Simulation summary

crystal	symmetry	case	method	remark	result
CaZn3In	I4mm	-	r2SCAN	-	ΔEf -0.26 eV atom⁻¹
Rb2Li2TeSe	Imma	-	WC	-	calculated lowest direct band-gap energy E_dir 2.197 eV
YScP2	P4/mmm	-	r²SCAN+rVV10	-	volume per atom 20.9 Å3/atom
rock-salt TaC	Fm-3m	[110] axis strained by +4.5%, remaining dimensions unchanged	PET-OMAD-S (machine-learned potential)	-	energy relative to the unstrained structure 31.98 meV per atom; σ (uniaxial, tension positive) 20.34 GPa
Ta2Pd3Ru3Si4	I4/mmm	-	PET-MAD-S 1.6 (machine-learned potential)	-	bulk modulus 225 GPa
RuB	P-6m2	+2% biaxial strain in the (10-10) plane	optB88-vdW	-	density of electronic states g(E) within roughly 0.2 eV on either side of the Fermi level 0.300 states/eV per atom; ⟨vF⟩ 6.198 10⁵ m/s; energy relative to the unstrained structure 15.88 meV per atom; direction-averaged in-plane stress σip (positive for tension) 11.97 GPa
Zn3SO2	Pm	-	HSE06	-	calculated energy band gap 1.54 eV
ordered In0.5Ga0.5Te	P3m1	-	HISS	-	calculated lowest direct band-gap energy E_dir 1.214 eV
Zn2IBr3	P-4m2	-	PBEsol	-	volume per atom 26.1 Å3/atom
SbCrF6	R-3	-	PBEsol+U	without LO-TO splitting	highest phonon wavenumber at q = 0 (without LO–TO splitting) 541 cm⁻¹
ordered MgZn0.5Cd0.5TiO4	Imm2	-	SevenNet-l3i5 (machine-learned potential)	-	lowest optical phonon frequency at Γ (imaginary shown as negative) -98.13 cm⁻¹
AcAgOSe	P4/nmm	+1% biaxial strain in the (110) plane	r²SCAN+D3(BJ)	-	static k value 19.0
HfMoS3Te	P3m1	pressure: 2 GPa	LDA (VWN)	-	density of electronic states g(E) within roughly 0.2 eV on either side of the Fermi level 0.640 states/eV per atom
ordered Si0.5Ge0.5O2	P1	pressure: 2 GPa	HSE06	-	maximum distance from Ge to its first-shell neighbors 1.739 Å; volumetric strain -6.772 %
Ta10PdPt	C2/m	-	PET-OMAD-S (machine-learned potential)	-	modulus of rigidity (Hill average) 60.74 GPa; aggregate Young's modulus Y (VRH) 165.5 GPa; highest Γ-point phonon frequency of the simulation cell 182.4 cm⁻¹; Voigt-Reuss-Hill Poisson ratio ν_VRH 0.362; vL (polycrystal) 4.059 km s⁻¹; transverse elastic wave velocity in the polycrystal 1.885 km s⁻¹
CaRhP	I41md	-	r2SCAN	-	ΔEf -1.13 eV atom⁻¹